{"compound": "bare TiN(100) slab", "system": "reaction GaMe3 → GaMe2* + Me* (GaMe3 = trimethylgallium), 1.16 nm² slab cell, gas phase at 10 Pa", "method": "transition-state theory on optB88-vdW//r2SCAN+rVV10", "remark": "r2SCAN+rVV10 missed its lab check on sticking probabilities; the product can fall back, so it assumes a further step that takes 1 s; the saddle may be that of another motion; with estimated vibrations", "log10 of the net rate per site in s⁻¹ at 150 °C, ignoring competing reactions": -6.6, "log10 of the net rate per site in s⁻¹ at 250 °C, ignoring competing reactions": -7.9, "log10 of the net rate per site in s⁻¹ at 350 °C, ignoring competing reactions": -9.0, "log10 of the net rate per site in s⁻¹ at 450 °C, ignoring competing reactions": -9.8}
{"compound": "amorphous Al2O3 with 7.2 OH/nm²", "system": "reaction Mo(C6H6)2 → Mo(C6H6)* + C6H6 at a full inhibitor layer of (dimethylamino)trimethylsilane (bound by SiMe3(NMe2) + H* → SiC3H9* + C2H7N; 2.7 per nm²), less one molecule per cell,, 1.11 nm² slab cell, gas phase at 10 Pa", "method": "transition-state theory on HSE06-D3(BJ)//r2SCAN+rVV10", "remark": "not checked against measurements; a structure isn't fully relaxed; from a constrained structure, not a true saddle; one patch of a glass that a learned potential made; the slab has a lower form; the true top may be higher; with estimated vibrations", "log10 of the net rate per site in s⁻¹ at 150 °C, ignoring competing reactions": -12.0, "log10 of the net rate per site in s⁻¹ at 250 °C, ignoring competing reactions": -9.0, "log10 of the net rate per site in s⁻¹ at 350 °C, ignoring competing reactions": -7.0}